Calculated properties

We ran HSE06 hybrid DFT on AgGeI3 (P3m1, no. 156) and found that its theoretical smallest direct gap is 1.23 eV.